GGA-PBEsol gives SrMgAuGa (R3m) an elastic constant C33 of 33.00 GPa, an elastic constant C44 of 15.07 GPa, a Drude plasma energy (mean over directions) of 4.487 eV, a Drude plasma energy (in the basal plane) of 5.085 eV, a Drude plasma energy (along c) of 2.947 eV and a resistivity times mean free path, ρλ (mean over directions) of 16.57 10⁻¹⁶ Ω m².
GGA-PBEsol predicts that C49 HfGe2 (-2% uniaxial strain along [001]) has a lowest optical phonon at the zone centre (negative if imaginary) of 77.78 cm⁻¹.
PBEsol+DMFT predicts that Mn2Ge (P6_3/mmc) has a largest lasting moment of a d shell in the paramagnet of 3.249 μB and a largest instantaneous moment of a d shell of 3.468 μB.
GGA-PBEsol gives ZnSnPAs (R3m) (remark: without LO-TO splitting) a top optical phonon of 320 cm⁻¹.
PET-OMat-S (machine-learned potential) gives Pt2CuIn (Fm-3m) an energy relative to the I4/mmm structure of 77.19 meV/atom.
r²SCAN predicts that KNa4Cl5 (R-3m) has a volume of 23.7 Å³ per atom.
HSE predicts that Ag3BiTe4 (I-42m) (remark: without LO-TO splitting) has a top optical phonon of 148 cm⁻¹.
HSE06+D3(BJ) gives HfTiSe2Te2 (P2/m) (+2% uniaxial strain along [010]) a density of states within about 0.2 eV of the Fermi level of 0.152 states/eV per atom, an energy relative to the unstrained cell of 3.237 meV/atom and a uniaxial stress, positive in tension of 1.984 GPa.
r²SCAN gives Li7TaO6 (R3) (+1.2% uniaxial strain along [0001]) a lattice constant a of 5.498 Å, a lattice constant c of 14.75 Å, a density of 4.200 g/cm³, a mean distance to the nearest neighbour of 1.916 Å, a shortest distance from O to its first shell of neighbours of 1.856 Å and a longest distance from O to its first shell of neighbours of 2.074 Å.
GGA-PBEsol predicts that β-NaFeO2-type MgSiN2 (-2.4% uniaxial strain along [100]) has an energy relative to the unstrained cell of 4.451 meV/atom and a uniaxial stress, positive in tension of -5.457 GPa.
SevenNet-0 (machine-learned potential) gives RbClF (I4/mmm) (remark: without LO-TO splitting) a top optical phonon of 369 cm⁻¹.
r²SCAN gives In3AsSb2 (P-4m2) a density of 5.568 g/cm³, a mean distance to the nearest neighbour of 2.757 Å, a lattice constant a of 4.536 Å, a lattice constant c of 19.21 Å and a mean distance from the In site to its 4 nearest neighbours of 2.778 Å.